Computed values

r2SCAN ΔSCF run on m-phase HfO2(001) contacted on both sides by TaN(001), Ta atom (bonded to 1 H at 1.91 Å, 5 N at 2.08 to 2.48 Å and 1 Ta at 2.84 Å; bonded to the added H; in the electrode's outer plane) at interstitial H (1.8 Å into the monoclinic HfO2(001) from the electrode's outer plane) in a stack (remark: atoms' shifts narrowly missed their lab check; one small model of the interface; the stack has a lower, rebuilt form) finished: Ta 4f CLS vs. the same atom with the defect absent = -0.05 eV